First-principles data

Task: estimate the HSE06@PBE result for an atomically thin sheet of Ge1 S4 Sn3.
Answer: calculated minimum direct band gap 1.956 eV

Q: What does GGA-PBE give for cubic diamond (C) (-1% uniaxial strain along [001]) (remark: without LO-TO splitting)?
A: The top zone-centre optical mode is 1309 cm-1.
Measurements on unstrained C (diamond, Fd-3m) find a highest zone-centre phonon of 1332 cm⁻¹ (single crystal, T2g, Raman).